Calculated properties

Compound; Space group; Theory; Remark; Energy of mixing from Ag2NiAu and Ag2RhAu in the P4/mmm structure [meV/atom]
Ag6Ni2RhAu3; Cmmm, #65; AM05; doubtful: it includes the strain energy of another functional's geometry; 4.180